First-principles data

PBEsol run on Al5AgCo4 (P4/mmm) finished: transverse speed of sound in a polycrystal = 3.490 km/s, elastic Debye temperature = 503.7 K
Tersoff (force field) run on CSi5 (R32) finished: volume = 15.8 Å³ per atom